At the PBE level, Cs2Pb2I5Br [I4/mmm] (remark: doubtful: the cell and its end members may not have kept one structure) shows an energy relative to the composition-weighted average of CsPbBr₃ and CsPbI₃ in their Pm3̄m forms of 2.523 meV atom⁻¹.